DFT results

At the r2SCAN+rVV10 level, K2SnAs2Se6 (#147) shows a theoretical minimum direct band gap of 1.26 eV and a theoretical band gap including spin-orbit coupling of 0.96 eV.
According to r2SCAN+rVV10, Sn3Te2Se (#15) has a Bader volume averaged over Sn sites of 25.1 Å³, a Bader volume averaged over Te sites of 36.8 Å³ and a Bader volume averaged over Se sites of 31.2 Å³.
At the r2SCAN shifted to the HSE06 gap + SOC level, CsGeAt3 (R3m) shows a refractive index n (λ → ∞) of 3.37, an optical dielectric constant of 11.4, a refractive index n (λ = 589 nm) of 2.94, a birefringence Δn at long wavelengths of 0.080, a birefringence value (Δn) at λ = 589 nm of 0.239 and a direct absorption edge (α = 1 μm⁻¹) of 0.44 eV.
According to r2SCAN+rVV10, C4H5AgN2 (#14) has a C46 of 5.2 GPa.
According to r²SCAN, strontium platinum scandium oxide (Sr2PtScO6) (#225) has an average Bader charge of Sr of 1.64 e, an average Bader charge of Pt of 1.86 e, an average Bader charge of Sc of 2.07 e and an average Bader charge of O of -1.20 e.
At the r²SCAN level, intermetallic NbRuRhPt (#47) shows a Bader volume averaged over Nb sites of 11.8 Å³, a Bader volume averaged over Ru sites of 14.9 Å³, a Bader volume averaged over Rh sites of 15.0 Å³ and a Bader volume averaged over Pt sites of 17.4 Å³.
At the r²SCAN level, chromium heminitride (Cr2N) (#141) shows a total magnetic moment per atom of 0.00 μB per atom.
According to r²SCAN, titanium platinum carbide (Ti2PtC) (#166) has a mean imaginary part of the interband dielectric function from 800 to 2500 nm of 39.